First-principles data

formula & space group & case & functional & result \\
\hline
zirconium palladium silicide (ZrPdSi) & Pnma & (101) face & r2SCAN & workfunction 3.66 eV \\
Ru$_{2}$LaSi$_{2}$N & I4/mmm & (112) face & r2SCAN & surface energy per unit area 1.86 J m-2 \\